DFT results

| formula | symmetry | case | theory | result |
|---|---|---|---|---|
| BePN$_{2}$ | P2$_{1}$/c, no. 14 | - | r2SCAN | crystallographic density D$_{x}$ 3.12 g/cm3; E$_{coh}$ 5.07 eV atom⁻¹ |
| AlTi$_{4}$C$_{3}$ | P6$_{3}$/mmc, no. 194 | - | r2SCAN | crystallographic density D$_{x}$ 4.38 g/cm3; signed distance to the hull of all other phases (positive above) -2 meV/atom; E$_{coh}$ 6.56 eV atom⁻¹; total density of states (TDOS) at E$_{F}$ 0.23 per eV per atom |
| Al$_{4}$FeMn | P4/mmm, no. 123 | treated as non-magnetic | r2SCAN | crystallographic density D$_{x}$ 4.77 g/cm3; E$_{coh}$ 3.87 eV atom⁻¹; total density of states (TDOS) at E$_{F}$ 1.206 per eV per atom |
| Ti2O3(SO4) | I4/mcm | - | r2SCAN+rVV10 | crystallographic density D$_{x}$ 3.47 g/cm3; signed distance to the hull of all other phases (positive above) 208 meV/atom; E$_{coh}$ 5.68 eV atom⁻¹ |